First-principles data

* alpha-LiUO2(AsO4) in P-1, (011) surface: HSE06, with the vacuum from r2SCAN+rVV10 EA (HSE06, most stable surface) 4.59 eV
* RbNbTeO6 in Imma, (010) facet: HSE06, with the vacuum from r2SCAN+rVV10 EA (HSE06, most stable surface) 3.53 eV